{"compound": "TiSi2", "space_group": "Cmcm", "system": "Rh migration by the vacancy mechanism, on Si's site, paired with a vacancy of Si, axes a < c < b", "method": "r²SCAN", "remark": "this method missed its lab check", "activation energy of diffusion at a fixed vacancy concentration [eV]": 1.39}
{"compound": "Ni2Si (dinickel silicide)", "space_group": "Pnma, No. 62", "system": "Hf diffusion via vacancies, on Ni's site, paired with a vacancy of Ni, axes b < a < c", "method": "r²SCAN", "remark": "this method missed its lab check", "activation energy of diffusion at a fixed vacancy concentration [eV]": 1.53}
{"compound": "MoP (molybdenum phosphide)", "space_group": "P-6m2, No. 187", "system": "Ta diffusion via vacancies, on Mo's site, paired with a vacancy of Mo", "method": "r²SCAN", "remark": "this method missed its lab check; a structure wasn't relaxed in its final electronic state", "activation energy of diffusion at a fixed vacancy concentration [eV]": 4.02}
{"compound": "Mo2C (dimolybdenum carbide)", "space_group": "Pbcn, No. 60", "system": "Be diffusion via vacancies, on Mo's site, paired with a vacancy of Mo, axes a < c < b", "method": "PBEsol on r2SCAN geometries", "remark": "the same calculation in r2SCAN missed its lab check", "activation energy of diffusion at a fixed vacancy concentration [eV]": 2.18}
{"compound": "IrO2", "space_group": "P42/mnm", "system": "Mo migration by the vacancy mechanism, on Ir's site, paired with a vacancy of Ir", "method": "RPBE on r2SCAN geometries", "remark": "the same calculation in r2SCAN missed its lab check; a lower path may be missing", "activation energy of diffusion at a fixed vacancy concentration [eV]": 3.30}
{"compound": "RuTi", "space_group": "Pm-3m", "system": "Sn migration by the vacancy mechanism, on Ti's site, paired with a vacancy of Ti", "method": "optB86b-vdW on r2SCAN geometries", "remark": "the same calculation in r2SCAN missed its lab check; an upper bound", "activation energy of diffusion at a fixed vacancy concentration [eV]": 2.55}
{"compound": "AlCTa2", "space_group": "P63/mmc, No. 194", "system": "Ir diffusion via vacancies, on Al's site, paired with a vacancy of Al", "method": "PBEsol on r2SCAN geometries", "remark": "the same calculation in r2SCAN missed its lab check", "activation energy of diffusion at a fixed vacancy concentration [eV]": 0.88}
{"compound": "TiB2 (titanium diboride)", "space_group": "P6/mmm, No. 191", "system": "Zn diffusion via vacancies, on Ti's site, paired with a vacancy of Ti", "method": "PBEsol on r2SCAN geometries", "remark": "the same calculation in r2SCAN missed its lab check; may not be converged with the cell's size; an upper bound", "activation energy of diffusion at a fixed vacancy concentration [eV]": 5.28}
{"compound": "TaN (tantalum nitride)", "space_group": "P-62m, No. 189", "system": "Pt diffusion via vacancies, on Ta's site, paired with a vacancy of Ta", "method": "RPBE on r2SCAN geometries", "remark": "the same calculation in r2SCAN missed its lab check; may not be converged with the cell's size", "activation energy of diffusion at a fixed vacancy concentration [eV]": 3.37}
{"compound": "MoC (molybdenum monocarbide)", "space_group": "P-6m2, No. 187", "system": "Ir diffusion via vacancies, on Mo's site, paired with a vacancy of Mo", "method": "r²SCAN", "remark": "this method missed its lab check", "activation energy of diffusion at a fixed vacancy concentration [eV]": 2.97}
{"compound": "VN (vanadium nitride)", "space_group": "P-6m2, No. 187", "system": "Pt diffusion via vacancies, on N's site, paired with a vacancy of N", "method": "optB86b-vdW on r2SCAN geometries", "remark": "the same calculation in r2SCAN missed its lab check; may not be converged with the cell's size; an upper bound", "activation energy of diffusion at a fixed vacancy concentration [eV]": 2.38}
{"compound": "Pd2Si (palladium silicide)", "space_group": "P-62m, No. 189", "system": "La diffusion via vacancies, on Pd's site, paired with a vacancy of Pd", "method": "PBEsol on r2SCAN geometries", "remark": "the same calculation in r2SCAN missed its lab check; the whole cell distorts, so it may depend on the cell's size", "activation energy of diffusion at a fixed vacancy concentration [eV]": 0.89}
{"compound": "V2AlC (vanadium aluminum carbide)", "space_group": "P63/mmc, No. 194", "system": "Sc diffusion via vacancies, on Al's site, paired with a vacancy of Al", "method": "RPBE on r2SCAN geometries", "remark": "the same calculation in r2SCAN missed its lab check; an upper bound", "activation energy of diffusion at a fixed vacancy concentration [eV]": 0.83}
{"compound": "HfB2 (hafnium diboride)", "space_group": "P6/mmm, No. 191", "system": "Ca diffusion via vacancies, on Hf's site, paired with a vacancy of Hf", "method": "PBEsol on r2SCAN geometries", "remark": "the same calculation in r2SCAN missed its lab check; may not be converged with the cell's size", "activation energy of diffusion at a fixed vacancy concentration [eV]": 6.70}
{"compound": "NbAl3 (niobium trialuminide)", "space_group": "I4/mmm, No. 139", "system": "Pt diffusion via vacancies, on Al's site, paired with a vacancy of Al", "method": "RPBE on r2SCAN geometries", "remark": "the same calculation in r2SCAN missed its lab check", "activation energy of diffusion at a fixed vacancy concentration [eV]": 2.22}
{"compound": "ZrB2 (zirconium diboride)", "space_group": "P6/mmm, No. 191", "system": "Sn diffusion via vacancies, on Zr's site, paired with a vacancy of Zr", "method": "r²SCAN", "remark": "this method missed its lab check; may not be converged with the cell's size", "activation energy of diffusion at a fixed vacancy concentration [eV]": 4.55}
{"compound": "ZrN (zirconium nitride)", "space_group": "Fm-3m, No. 225", "system": "Sb diffusion via vacancies, on N's site, paired with a vacancy of N", "method": "optB86b-vdW on r2SCAN geometries", "remark": "the same calculation in r2SCAN missed its lab check", "activation energy of diffusion at a fixed vacancy concentration [eV]": 2.99}
{"compound": "AlOs", "space_group": "Pm-3m, No. 221", "system": "Be diffusion via vacancies, on Al's site, paired with a vacancy of Al", "method": "PBEsol on r2SCAN geometries", "remark": "the same calculation in r2SCAN missed its lab check; an upper bound", "activation energy of diffusion at a fixed vacancy concentration [eV]": 3.61}
{"compound": "Mo3Si (trimolybdenum silicide)", "space_group": "Pm-3n, No. 223", "system": "Ge diffusion via vacancies, on Mo's site, paired with a vacancy of Mo", "method": "PBEsol on r2SCAN geometries", "remark": "the same calculation in r2SCAN missed its lab check; an upper bound", "activation energy of diffusion at a fixed vacancy concentration [eV]": 1.65}
{"compound": "ZrC (zirconium carbide)", "space_group": "Fm-3m, No. 225", "system": "Ag diffusion via vacancies, on Zr's site, paired with a vacancy of Zr", "method": "optB86b-vdW on r2SCAN geometries", "remark": "the same calculation in r2SCAN missed its lab check; a lower resting form isn't counted; an upper bound; a lower path may be missing", "activation energy of diffusion at a fixed vacancy concentration [eV]": 1.17}
{"compound": "IrAl", "space_group": "Pm-3m", "system": "Nb migration by the vacancy mechanism, on Al's site, paired with a vacancy of Al", "method": "r²SCAN", "remark": "this method missed its lab check; the ideal crystal is unstable in this method; may not be converged with the cell's size", "activation energy of diffusion at a fixed vacancy concentration [eV]": 3.25}
{"compound": "Ti3SiC2", "space_group": "P63/mmc", "system": "Mg migration by the vacancy mechanism, on Si's site, paired with a vacancy of Si", "method": "RPBE on r2SCAN geometries", "remark": "the same calculation in r2SCAN missed its lab check", "activation energy of diffusion at a fixed vacancy concentration [eV]": 1.13}
{"compound": "NiAl (nickel monoaluminide)", "space_group": "Pm-3m, No. 221", "system": "K diffusion via vacancies, on Al's site, paired with a vacancy of Al", "method": "optB86b-vdW on r2SCAN geometries", "remark": "the same calculation in r2SCAN missed its lab check", "activation energy of diffusion at a fixed vacancy concentration [eV]": 1.39}
{"compound": "N3Nb4", "space_group": "I4/mmm, No. 139", "system": "Ni diffusion via vacancies, on Nb's site, paired with a vacancy of Nb", "method": "RPBE on r2SCAN geometries", "remark": "the same calculation in r2SCAN missed its lab check; a lower path may be missing", "activation energy of diffusion at a fixed vacancy concentration [eV]": 2.73}
{"compound": "W2C", "space_group": "P-31m", "system": "Sn migration by the vacancy mechanism, on W's site, paired with a vacancy of W", "method": "r²SCAN", "remark": "this method missed its lab check", "activation energy of diffusion at a fixed vacancy concentration [eV]": 2.29}
{"compound": "Al3Ru2", "space_group": "I4/mmm, No. 139", "system": "La diffusion via vacancies, on Ru's site, paired with a vacancy of Ru", "method": "r²SCAN", "remark": "this method missed its lab check", "activation energy of diffusion at a fixed vacancy concentration [eV]": 2.37}
{"compound": "HfC", "space_group": "Fm-3m", "system": "Zn migration by the vacancy mechanism, on C's site, paired with a vacancy of C", "method": "optB86b-vdW on r2SCAN geometries", "remark": "the same calculation in r2SCAN missed its lab check", "activation energy of diffusion at a fixed vacancy concentration [eV]": 3.63}
{"compound": "MoSi2 (molybdenum disilicide)", "space_group": "I4/mmm, No. 139", "system": "Zr diffusion via vacancies, on Mo's site, paired with a vacancy of Mo", "method": "PBEsol on r2SCAN geometries", "remark": "the same calculation in r2SCAN missed its lab check; may not be converged with the cell's size; an upper bound", "activation energy of diffusion at a fixed vacancy concentration [eV]": 5.89}
{"compound": "RhAl (rhodium aluminide)", "space_group": "Pm-3m, No. 221", "system": "Y diffusion via vacancies, on Rh's site, paired with a vacancy of Rh", "method": "RPBE on r2SCAN geometries", "remark": "the same calculation in r2SCAN missed its lab check; may not be converged with the cell's size; an upper bound", "activation energy of diffusion at a fixed vacancy concentration [eV]": 2.99}
{"compound": "ScAl", "space_group": "Pm-3m", "system": "Co migration by the vacancy mechanism, on Sc's site, paired with a vacancy of Sc", "method": "RPBE on r2SCAN geometries", "remark": "the same calculation in r2SCAN missed its lab check; the whole cell distorts, so it may depend on the cell's size; may not be converged with the cell's size", "activation energy of diffusion at a fixed vacancy concentration [eV]": 1.18}
{"compound": "Ni2Al3", "space_group": "P-3m1", "system": "W migration by the vacancy mechanism, on Ni's site, paired with a vacancy of Ni", "method": "optB86b-vdW on r2SCAN geometries", "remark": "the same calculation in r2SCAN missed its lab check; an upper bound", "activation energy of diffusion at a fixed vacancy concentration [eV]": 1.54}
{"compound": "NbB2 (niobium diboride)", "space_group": "P6/mmm, No. 191", "system": "Ca diffusion via vacancies, on Nb's site, paired with a vacancy of Nb", "method": "RPBE on r2SCAN geometries", "remark": "the same calculation in r2SCAN missed its lab check", "activation energy of diffusion at a fixed vacancy concentration [eV]": 6.00}